First-principles data

Compound & Symmetry & Functional & Remark & Result \\
\hline
K5Ti3F14 & P4/mnc & r2SCAN+U & - & volume 16 Å^3/atom \\
Sr5Cu2O8 & I4/mmm, no. 139 & r²SCAN & - & energy separation ΔE to the next valence band 0.12 eV \\
ScHfPt4In2 & P-6m2, no. 187 & r²SCAN & - & orbital-resolved DOS at EF for Sc 3d (eV⁻¹ per Sc atom) 0.69; orbital-resolved DOS at EF for Hf 5d (eV⁻¹ per Hf atom) 0.82; orbital-resolved DOS at EF for Pt 5d (eV⁻¹ per Pt atom) 0.23; orbital-resolved DOS at EF for In 5s (eV⁻¹ per In atom) 0.037; orbital-resolved DOS at EF for In 5p (eV⁻¹ per In atom) 0.64 \\
FeNi4Al5 & P4/mmm & r²SCAN & metallic, and in good metals electrons carry most of the heat & Pugh's ductility index (B/G) 1.97; longitudinal sound velocity 6.72 km s⁻¹; vt 3.70 km s⁻¹; mean sound velocity vm 4.12 km s⁻¹; θD 538 K; minimum lattice thermal conductivity 1.5 W/mK \\
Sc3Hf2Zr & P21/m, no. 11 & r²SCAN & - & real permittivity ε′ at 633 nm 4.9; ε2 at 633 nm 21 \\
C7H8BNO2 & P212121 & r2SCAN+rVV10 & - & C 2p electron count per atom (filled states) 2.8; band center ε_2p − E_VBM of occupied C states -4.57 eV; H 1s electron count per atom (filled states) 0.7; band center ε_1s − E_VBM of occupied H states -5.24 eV; B 2p electron count per atom (filled states) 1.4; band center ε_2p − E_VBM of occupied B states -4.81 eV \\
BaMn2AsN2 & P-1 & r²SCAN & - & electronic density of states at the Fermi level N(EF) 0.095 per eV per atom \\
BaLa3(BO3)4 & R32, no. 155 & r²SCAN & - & shortest B–O bond length 1.37 angstrom; shortest La–O bond length 2.37 angstrom; shortest Ba–O bond length 2.71 angstrom \\
RbCoC4O4 & C2/c & r²SCAN & - & magnetic moment 0.0 Bohr magnetons per atom \\
LaIrSi3 & I4mm, no. 107 & r²SCAN & - & CIELAB lightness 77; CIELAB a* (+ red, − green) 3; CIELAB yellow-blue coordinate b* 2; CIELAB chroma C* 3 \\
SmPaGe2O8 & I-4m2, no. 119 & HSE06 & 4f levels left out & theoretical band gap Eg 4.9 eV \\
ScZrCu & Fmmm & r²SCAN & - & interband imaginary permittivity ε″ at 0.5 eV 54; interband imaginary permittivity ε″ at 0.75 eV 71; interband imaginary permittivity ε″ at 1 eV 71; interband imaginary permittivity ε″ at 1.25 eV 51; interband imaginary permittivity ε″ at 1.5 eV 39; interband imaginary permittivity ε″ at 2 eV 20 \\
CaNi3Ge2 & P6/mmm, no. 191 & r²SCAN & - & electronic density of states at the Fermi level N(EF) 0.71 per eV per atom \\
LiCmTi2O6 & Pmc21 & HSE06 & - & theoretical direct gap Eg^dir 4.24 eV; theoretical band gap with SOC 3.63 eV \\
C15 HfMo2 & - & r²SCAN & - & interband imaginary permittivity ε″ at 3 eV 23; interband imaginary permittivity ε″ at 5 eV 10 \\
NaSr2InBr6 & R3, no. 146 & r2SCAN+rVV10 & - & average electron effective mass 1.00 m₀ \\